With r2SCAN with half a core hole, we obtain for an O atom (of a hydroxyl; neighbours Zn at 2.06 Å (which has 4 O), In at 2.28 Å (5 O), In at 2.38 Å (5 O); H at 0.981 Å; 0.98 Å from the defect) at interstitial H (charge +1; as a hydroxyl; nearest metals Zn at 2.4 Å, In at 2.7 Å, In at 2.7 Å, Zn at 2.9 Å and Zn at 3.0 Å) in amorphous In-Ga-Zn oxide (In:Ga:Zn = 2:1:3) (remark: such values missed their lab check; a learned potential made the glass) a shift of the onset of the O K-edge absorption (relative to the same atom without the defect) of 1.81 eV and a shift of the centroid of the O K-edge absorption (relative to the same atom without the defect) of 1.16 eV.